Simulation summary

Q: What does PET-OMat give for Sc6Ni15Si7 [#160] (temperature: 1000)?
A: The thermal expansion anisotropy (α_max − α_min along the cell axes) from 300 K to 1000 K in MD with a universal potential is 1.7 ×10⁻⁶ K⁻¹.